Simulation summary

compound, space group, functional, direct absorption edge (α = 1 μm⁻¹) [eV], calculated onset energy in excess of the band gap Eg [eV], direct absorption edge (α = 10 μm⁻¹) [eV], α_dir(589 nm) [per μm], photovoltaic efficiency limit of a 0.5 μm film from direct optical transitions [%]
Li2MnCl4, Imma, r2SCAN+U shifted to the HSE06 gap, 5.97, 0.85, 6.81, 0.00, 0.0